Computed values

PBEsol ΔSCF on r2SCAN+rVV10 geometries gives an O atom (in C6H5CoO; bonded to C, and to Rh of the surface) of the adsorbed product of the step CoCp(CO)2 → Co(C5H5)(CO)* + CO* on bare Rh(111) surface (adsorbed at an areal density of 1.01/nm²) (remark: its lab check passed, but had no case like this; the product may have lower forms) a core-level O 1s binding energy (from the Fermi level, calibrated to one measured line) of 530.86 eV.
LAK ΔSCF on r2SCAN geometries gives an O atom (bonded to 4 Hf at 2.18 to 2.65 Å; 2.1 Å from the defect's centre; 3.8 Å into the monoclinic HfO2(010) from the electrode's outer plane) at interstitial H (1.7 Å into the monoclinic HfO2(010) from the electrode's outer plane) in a stack of monoclinic HfO2(010) between TiN(001) electrodes (remark: atoms' shifts narrowly missed their lab check; one small model of the interface; the stack has a lower, rebuilt form; includes a wider rearrangement of the stack; atoms move off their sites; the oxide's binding energies are probably too high) a core-level O 1s binding energy (from the Fermi level, calibrated to one measured line) of 530.87 eV.
r2SCAN ΔSCF on r2SCAN+rVV10 geometries predicts that a surface O atom (bonded to H and Si, and to Al of the adsorbate; level with the adsorbate-free surface's top heavy atom) beside the adsorbed product of the step O-AlCl2* + H2O → O-AlCl(OH)* + HCl (earlier: AlCl3 monomer binds at O-H and loses Cl as HCl) on SiO2(101) (α-cristobalite, single SiOH: 4.9 nm⁻²) (adsorbed at an areal density of 0.61/nm²) (remark: its lab check passed, but had no case like this; the product may have lower forms) has a core-level O 1s binding energy (from the vacuum level of the adsorbate-free surface, calibrated to one measured line) of 540.33 eV, a core-level O 1s binding-energy shift (relative to the substrate's own line) of 2.36 eV, an initial-state part of the O 1s shift (relative to the substrate's own line) of 1.98 eV and a final-state (screening) part of the O 1s shift (relative to the substrate's own line) of 0.38 eV.
r2SCAN ΔSCF on r2SCAN+rVV10 geometries gives a surface O atom (bonded to 2 H and Al; donating an H bond to O; level with the adsorbate-free surface's top heavy atom) beside reacted CF3COOH (split into C2F3O2 (on Al) and H (on O)) on a-Al2O3 with OH coverage of 7.2 nm⁻² (adsorbed at an areal density of 0.90/nm²) (remark: its lab check passed, but had no case like this; one small patch, and a learned potential made the glass; the surface is metastable, as it has a lower form; other products may be lower) a core-level O 1s binding energy (from the vacuum level of the adsorbate-free surface, calibrated to one measured line) of 540.05 eV, a core-level O 1s binding-energy shift (relative to the substrate's own line) of 4.02 eV, an initial-state part of the O 1s shift (relative to the substrate's own line) of 2.60 eV and a final-state (screening) part of the O 1s shift (relative to the substrate's own line) of 1.42 eV.
r2SCAN ΔSCF on r2SCAN+rVV10 geometries gives a surface O atom (bonded to Ga, and to C of the adsorbate; level with the adsorbate-free surface's top heavy atom) beside intact adsorbed hexafluoroacetylacetone (enol) on clean amorphous InGaZnO4 (adsorbed at an areal density of 0.86/nm²) (remark: its lab check passed, but had no case like this; one small patch, and a learned potential made the glass; at best metastable, as a reacted form is lower; a bond of the surface opens) a core-level O 1s binding energy (from the vacuum level of the adsorbate-free surface, calibrated to one measured line) of 537.73 eV, a core-level O 1s binding-energy shift (relative to the substrate's own line) of 1.69 eV, an initial-state part of the O 1s shift (relative to the substrate's own line) of 0.71 eV and a final-state (screening) part of the O 1s shift (relative to the substrate's own line) of 0.98 eV.
RPBE ΔSCF on r2SCAN+rVV10 geometries gives a surface O atom (bonded to 3 Ir, and to Hf of the adsorbate; 0.2 Å above the adsorbate-free surface's top heavy atom) beside intact adsorbed HfCp(NMe2)3 on p(2×2)-O/Ir(111) (0.25 ML, fcc hollow) (adsorbed at an areal density of 0.98/nm²) (remark: its lab check passed, but had no case like this) a core-level O 1s binding energy (from the Fermi level, calibrated to one measured line) of 530.21 eV.
r2SCAN ΔSCF on r2SCAN+rVV10 geometries predicts that a surface O atom (bonded to 3 Zr; 0.9 Å below the surface's top heavy atom; one of 6 alike) of ZrO2(-111) (monoclinic, clean surface) (remark: its lab check passed, but had no case like this) has a core-level O 1s binding energy (from the vacuum level, calibrated to one measured line) of 534.73 eV, a core-level O 1s binding-energy shift (relative to the substrate's own line) of -0.42 eV, an initial-state part of the O 1s shift (relative to the substrate's own line) of -0.57 eV and a final-state (screening) part of the O 1s shift (relative to the substrate's own line) of 0.15 eV.
PBEsol ΔSCF on r2SCAN+rVV10 geometries gives an O atom (in ClMoO2; bonded to Mo; one of 2 alike) of the adsorbed product of the step Si-H* + MoO2Cl2 → Si-MoO2Cl* + HCl on H-capped Si(110) with H bonded 1:1 to the top-layer Si atoms (adsorbed at an areal density of 0.80/nm²) (remark: its lab check passed, but had no case like this; the product may have lower forms; less sure, as electrons probably drifted into a level that the hole pulls down) a core-level O 1s binding energy (from the vacuum level of the adsorbate-free surface, calibrated to one measured line) of 535.45 eV.
r2SCAN ΔSCF on r2SCAN+rVV10 geometries gives a surface O atom (bonded to H and Hf; 0.5 Å above the adsorbate-free surface's top heavy atom) beside reacted EtOH (split into C2H5O (on Hf) and H (on O)) on HfO2(001) (monoclinic, clean surface) (adsorbed at an areal density of 0.95/nm²) (remark: its lab check passed, but had no case like this; the surface is metastable, as it has a lower form; other products may be lower) a core-level O 1s binding energy (from the vacuum level of the adsorbate-free surface, calibrated to one measured line) of 536.69 eV, a core-level O 1s binding-energy shift (relative to the substrate's own line) of 0.64 eV, an initial-state part of the O 1s shift (relative to the substrate's own line) of -0.33 eV and a final-state (screening) part of the O 1s shift (relative to the substrate's own line) of 0.97 eV.
r2SCAN ΔSCF on r2SCAN+rVV10 geometries predicts that a surface O atom (bonded to 2 H and Zn; donating an H bond to F, donating an H bond to O; 0.6 Å above the adsorbate-free surface's top heavy atom) beside reacted HF (split into F (on Zn) and H (on O)) on hydroxylated wurtzite ZnO(0001), with 5.6 bridging OH per nm² (coverage 0.92 per nm²) (remark: its lab check passed, but had no case like this; the slab has an unscreened polarization field; the slab's own field lowers the top's lines by roughly 0.2 eV against the substrate's; other products may be lower) has a core-level O 1s binding energy (from the vacuum level of the adsorbate-free surface, calibrated to one measured line) of 535.84 eV, a core-level O 1s binding-energy shift (relative to the substrate's own line) of 2.56 eV and an initial-state part of the O 1s shift (relative to the substrate's own line) of 0.74 eV.
RPBE ΔSCF on r2SCAN+rVV10 geometries gives an O atom (in C5MoO5; bonded to C; O-C 1.16 Å; one of 3 alike) of the adsorbed product of the step Mo(CO)6 → Mo(CO)5* + CO* on bare Pt(111) surface (adsorbed at an areal density of 0.94/nm²) (remark: its lab check passed, but had no case like this; the program warned about the relaxation's electronic state; the product may have lower forms) a core-level O 1s binding energy (from the Fermi level, calibrated to one measured line) of 530.98 eV.
HSE06 ΔSCF on r2SCAN+rVV10 geometries predicts that a surface O atom (bonded to Ga, and to Hf of the adsorbate; 0.8 Å above the adsorbate-free surface's top heavy atom) beside the adsorbed product of the step HfCl4 → HfCl3* + Cl* on bare β-Ga2O3(010) (coverage 0.73 per nm²) (remark: its lab check passed, but had no case like this; the surface is metastable, as it has a lower form; the product may have lower forms) has a core-level O 1s binding energy (from the vacuum level of the adsorbate-free surface, calibrated to one measured line) of 536.38 eV and a core-level O 1s binding-energy shift (relative to the substrate's own line) of 0.08 eV.